First-principles data

MnP-type NiSi(001) slab (Pnma), 11.0 Å film by vdW-DF-cx -> electron work function 4.55 eV; vs lab value: NiSi (Pnma): work function = 4.84 eV
Sn3SiS8, substitutional Bi on the Sn site (site 2 of 2) in a sheet, 1 in 6 by DFT (PBEsol) -> electron work function 6.30 eV
hexagonal WCr2P3(11-20) slab (P-6m2), 7.8 Å film by r2SCAN meta-GGA (remark: doubtful) -> electron work function 4.67 eV
rhombohedral CoFe(11-20) slab (R-3m), 6.3 Å film by DFT-LDA -> electron work function 3.87 eV
orthorhombic WMo2Si6(001) slab (C222), 6.6 Å film by rSCAN -> electron work function 4.30 eV
trigonal PtAsBr (P3m1), 2D sheet, 4 layers by PBE+D3(BJ) (remark: doubtful) -> electron work function 5.27 eV
hexagonal In(10-10) slab (P63/mmc), 5.7 Å film by r2SCAN meta-GGA -> electron work function 4.14 eV; vs lab value: In (I4/mmm): work function = 4 eV
MoSi2, (100) film, about 8 Å thick, with V for the outermost Mo by DFT (PBEsol) -> electron work function 4.70 eV
SiTiN2 (R-3m), (11-20) surface, 6.9 Å film by DFT (PBEsol) -> electron work function 4.17 eV
hexagonal CoAg(11-20) slab (P-6m2), 9.3 Å film by DFT (PBEsol) -> electron work function 4.35 eV
trigonal Ga2InN3(10-10) slab (P-3m1), 10.7 Å film by revPBE -> electron work function 3.18 eV
ZrC (R3m), (11-20) surface, 6.6 Å film by DFT (PBE) -> electron work function 3.02 eV; vs lab value: ZrC (Fm-3m): work function = 3.8 eV
hexagonal BiPd(11-20) slab (P63/mmc), 8.6 Å film by WC -> electron work function 4.25 eV
tetragonal Ti2AgCu(110) slab (P4mm), 8.9 Å film by DFT (PBE) -> electron work function 4.30 eV
orthorhombic FeNiB2(100) slab (Pmn21), 7.7 Å film by DFT-LDA (remark: doubtful) -> electron work function 5.30 eV
rhombohedral NiAl3(11-20) slab (R-3m), 7.2 Å film by DFT (PBE) -> electron work function 4.23 eV
CuTe, substitutional Cl on the Te site in a sheet, 6.25% Cl by DFT (PBE) (remark: doubtful) -> electron work function 4.52 eV
VSi2, (0001)-oriented film, about 8 Å thick, with Nb for the outermost V by PW91 -> electron work function 3.70 eV
HfWN2 (P-6m2), (11-20) surface, 4.4 Å film by r2SCAN meta-GGA -> electron work function 4.09 eV
η-AuSn4 (Ccce), (001) surface, 10.0 Å film by DFT (PBEsol) -> electron work function 4.28 eV
HfSnTe2Se2, 2D sheet by RPBE (remark: doubtful) -> electron work function 5.51 eV
tetragonal CuO(101) slab (P42/mmc), 10.1 Å film by DFT (PBEsol) -> electron work function 5.47 eV; vs lab value: CuO (tenorite, C2/c): work function = 5.3 eV
Sb4Se3Te3, substitutional Cl on the Te site (site 3 of 3) in a sheet, 1 in 6 by TPSS (remark: doubtful) -> electron work function 4.36 eV
tetragonal SnBi(100) slab (I-4m2), 15.5 Å film by r2SCAN meta-GGA -> electron work function 4.17 eV
trigonal YSc2N3(10-10) slab (P-3m1), 11.3 Å film by DFT (PBEsol) -> electron work function 3.65 eV
CrB-type MoB(001) slab, 10.7 Å film by DFT-LDA -> electron work function 4.45 eV
trigonal TiSiC2(11-20) slab (P3m1), 4.8 Å film by WC -> electron work function 4.03 eV
orthorhombic Hf2Al3(100) slab (Fdd2), 7.1 Å film by DFT-LDA -> electron work function 3.85 eV
hexagonal Cu2CdSn(11-20) slab (P-6m2), 4.2 Å film by DFT (PBEsol) -> electron work function 4.26 eV
tetragonal Ti2NbN3(001) slab (I4/mmm), 12.8 Å film by DFT-LDA -> electron work function 3.41 eV
Au (Im-3m), (111) surface, 12.4 Å film by DFT (PBE) -> electron work function 4.90 eV; vs lab value: Au (Fm-3m): work function = 5.3 eV (single crystal, (111) face)
tetragonal CaPd2P2(100) slab (I4/mmm), 6.2 Å film by DFT (PBEsol) -> electron work function 4.08 eV